We ran harmonic transition-state theory on RPBE//rev-vdW-DF2 on the reaction CH3CH2CH3* → CH3CH2CH2* + H* on Ru(10-11) (remark: the reactant is unbound in this method, so this means little) and found that its lg(k_fwd/s⁻¹) at 200 °C is 5.1, its lg(k_fwd/s⁻¹) at 300 °C is 6.3 and its lg(k_fwd/s⁻¹) at 400 °C is 7.1. We ran harmonic transition-state theory on optB88-vdW//rev-vdW-DF2 on the reaction Al(CH3)2(Cp)* → Al(CH3)(Cp)* + CH3* on Al-terminated RuAl(100) (remark: the same calculation in rev-vdW-DF2 missed its lab check on barriers) and found that its lg(k_fwd/s⁻¹) at 200 °C is 4.9, its lg(k_fwd/s⁻¹) at 300 °C is 6.3, its lg(k_fwd/s⁻¹) at 400 °C is 7.3, its log10 of the site-normalized backward rate constant in s⁻¹ at unit coverages, 300 °C is 6.7 and its log10 of the reactive sticking coefficient at 300 °C is 0.0. When the reaction CH3C(CH2)CH2* → tmm* + H* on Ru/Si-terminated CsCl-type RuSi(110) (tmm: trimethylenemethane) is calculated with harmonic transition-state theory on rev-vdW-DF2 (remark: this method missed its lab check on barriers), the lg(k_fwd/s⁻¹) at 200 °C is 1.9, the lg(k_fwd/s⁻¹) at 300 °C is 3.8, the lg(k_fwd/s⁻¹) at 400 °C is 5.1 and the log10 of the site-normalized backward rate constant in s⁻¹ at unit coverages, 300 °C is 6.9. We ran harmonic transition-state theory on optB88-vdW//rev-vdW-DF2 on the reaction Ir(EtCp)(cod)* → Ir(cod)* + (EtCp)* on Ir(111) precovered with 5.0 O per nm² (1.61 nm² cell, cod: 1,5-cyclooctadiene) (remark: the same calculation in rev-vdW-DF2 missed its lab check on clean surfaces' barriers; the saddle is mainly another motion than the bond's breaking; may be too fast, as any rise to the separated fragments isn't counted) and found that its lg(k_fwd/s⁻¹) at 200 °C is 3.4, its lg(k_fwd/s⁻¹) at 300 °C is 5.1 and its lg(k_fwd/s⁻¹) at 400 °C is 6.3. We ran harmonic transition-state theory on rev-vdW-DF2 on the dissociation step *CH2NH → *CH2 + *NH on the (111) facet of Cu (remark: this method missed its lab check on barriers) and found that its lg(k_fwd/s⁻¹) at 200 °C is -3.6, its lg(k_fwd/s⁻¹) at 300 °C is -1.0, its lg(k_fwd/s⁻¹) at 400 °C is 0.9, its log10 of the site-normalized backward rate constant in s⁻¹ at unit coverages, 300 °C is 6.2 and its log10 of the reactive sticking coefficient at 300 °C is -11.0. We ran harmonic transition-state theory on r2SCAN+rVV10//rev-vdW-DF2 on CH3CC(a) → CH2CC(a) + H(a) on CoSi(100)-Co/Si (remark: the same calculation in rev-vdW-DF2 missed its lab check on barriers; the slab's lower magnetic state isn't used) and found that its lg(k_fwd/s⁻¹) at 200 °C is 5.0, its lg(k_fwd/s⁻¹) at 300 °C is 6.3, its lg(k_fwd/s⁻¹) at 400 °C is 7.2 and its log10 of the site-normalized backward rate constant in s⁻¹ at unit coverages, 300 °C is 9.5. We ran harmonic transition-state theory on optB88-vdW//rev-vdW-DF2 on SiF2I(ads) → SiFI(ads) + F(ads) on Si-terminated NiSi2(111) (remark: the same calculation in rev-vdW-DF2 missed its lab check on barriers) and found that its lg(k_fwd/s⁻¹) at 200 °C is 1.7, its lg(k_fwd/s⁻¹) at 300 °C is 3.6, its lg(k_fwd/s⁻¹) at 400 °C is 5.0 and its log10 of the site-normalized backward rate constant in s⁻¹ at unit coverages, 300 °C is 4.7. When the reaction MoNI3* → MoNI2* + I* on Mo/N-terminated β-Mo2N(001) is calculated with harmonic transition-state theory on RPBE//rev-vdW-DF2 (remark: the program warned about an electronic state), the lg(k_fwd/s⁻¹) at 200 °C is 11.8, the lg(k_fwd/s⁻¹) at 300 °C is 11.9, the lg(k_fwd/s⁻¹) at 400 °C is 11.9 and the log10 of the site-normalized backward rate constant in s⁻¹ at unit coverages, 300 °C is 7.9. We ran harmonic transition-state theory on RPBE//rev-vdW-DF2 on the surface reaction CH3OH(a) → CH2OH(a) + H(a) on the N termination of ε-TaN(10-11) and found that its lg(k_fwd/s⁻¹) at 200 °C is 2.7, its lg(k_fwd/s⁻¹) at 300 °C is 4.3, its lg(k_fwd/s⁻¹) at 400 °C is 5.4, its log10 of the site-normalized backward rate constant in s⁻¹ at unit coverages, 300 °C is 1.3 and its log10 of the reactive sticking coefficient at 300 °C is -5.0. We ran harmonic transition-state theory on optB88-vdW//rev-vdW-DF2 on the dissociation of adsorbed CH2CH(CH2)O into adsorbed CH2CHCH2 and O on Rh(211) (remark: the same calculation in rev-vdW-DF2 missed its lab check on barriers) and found that its lg(k_fwd/s⁻¹) at 200 °C is 10.0, its lg(k_fwd/s⁻¹) at 300 °C is 10.6, its lg(k_fwd/s⁻¹) at 400 °C is 11.0 and its log10 of the site-normalized backward rate constant in s⁻¹ at unit coverages, 300 °C is -3.5. When the reaction W(CH3)6* → W(CH2)(CH3)5* + H* on W(110) is calculated with harmonic transition-state theory on optB88-vdW//rev-vdW-DF2 (remark: the same calculation in rev-vdW-DF2 missed its lab check on barriers; a reactant or product has no intact minimum), the lg(k_fwd/s⁻¹) at 200 °C is 8.7, the lg(k_fwd/s⁻¹) at 300 °C is 9.3, the lg(k_fwd/s⁻¹) at 400 °C is 9.8 and the log10 of the reactive sticking coefficient at 300 °C is -0.1. When SiClI3(ads) → SiClI2(ads) + I(ads) on Si-terminated NbSi2(10-12) is calculated with harmonic transition-state theory on r2SCAN+rVV10//rev-vdW-DF2 (remark: the same calculation in rev-vdW-DF2 missed its lab check on barriers; the surface itself rearranges), the lg(k_fwd/s⁻¹) at 200 °C is 12.5, the lg(k_fwd/s⁻¹) at 300 °C is 12.5, the lg(k_fwd/s⁻¹) at 400 °C is 12.5, the log10 of the site-normalized backward rate constant in s⁻¹ at unit coverages, 300 °C is -2.2 and the log10 of the reactive sticking coefficient at 300 °C is 0.0. When the reaction tmeda* → CH3N(CH2)CH2CH2N(CH3)CH3* + H* on Ni/Si-terminated NiSi(111) (tmeda: tetramethylethylenediamine) is calculated with harmonic transition-state theory on rev-vdW-DF2 (remark: this method missed its lab check on barriers), the lg(k_fwd/s⁻¹) at 200 °C is 0.1, the lg(k_fwd/s⁻¹) at 300 °C is 2.5, the lg(k_fwd/s⁻¹) at 400 °C is 4.3, the log10 of the site-normalized backward rate constant in s⁻¹ at unit coverages, 300 °C is -1.0 and the log10 of the reactive sticking coefficient at 300 °C is -2.6. We ran harmonic transition-state theory on optB88-vdW//rev-vdW-DF2 on the decomposition of Mo(N(CH3)2)4* to Mo(N(CH3)2)3* and N(CH3)2* on the silicon-terminated (110) surface of Mo3Si (remark: the same calculation in rev-vdW-DF2 missed its lab check on barriers; an adsorbed state has a lower form, perhaps behind a barrier; no saddle was found on the path) and found that its lg(k_fwd/s⁻¹) at 200 °C is 10.7, its lg(k_fwd/s⁻¹) at 300 °C is 11.2 and its lg(k_fwd/s⁻¹) at 400 °C is 11.6. When Al(C2H5)2I_ads → Al(C2H5)2_ads + I_ads on aluminum-terminated theta-phase CuAl2(001) is calculated with harmonic transition-state theory on rev-vdW-DF2 (remark: this method missed its lab check on barriers), the lg(k_fwd/s⁻¹) at 200 °C is 10.7, the lg(k_fwd/s⁻¹) at 300 °C is 11.0, the lg(k_fwd/s⁻¹) at 400 °C is 11.2, the log10 of the site-normalized backward rate constant in s⁻¹ at unit coverages, 300 °C is 12.9 and the log10 of the reactive sticking coefficient at 300 °C is 0.0. We ran harmonic transition-state theory on optB88-vdW//rev-vdW-DF2 on the conversion of adsorbed AlCl2 and adsorbed CoCl2 into adsorbed AlCl3 and adsorbed CoCl on Al/Co-terminated CoAl(110) (remark: the same calculation in rev-vdW-DF2 missed its lab check on barriers; the program warned about an electronic state; only an estimate, as no saddle converged) and found that its base-10 logarithm of the per-site forward rate constant in s⁻¹ at 200 °C and unit coverages is 12.0, its base-10 logarithm of the per-site forward rate constant in s⁻¹ at 300 °C and unit coverages is 12.2, its base-10 logarithm of the per-site forward rate constant in s⁻¹ at 400 °C and unit coverages is 12.3 and its log10 of the site-normalized backward rate constant in s⁻¹ at unit coverages, 300 °C is 9.5.